First-principles data

Calculations on Cu on the Zr site (Cu_Zr) in monoclinic zirconia (P21/c) (charge 0, spin 1/2, about C1 symmetry, nucleus: Zr with 7 O at 2.08 to 2.18 Å, 2.08 Å from the atom with the most spin) with HSE06 (remark: hardly checked against measurements for such a metal; the isotropic part is numerically unsure by about 3 MHz; the isotropic part lacks core polarization) yield an isotropic component of the ⁹¹Zr hyperfine tensor of 13.8 MHz.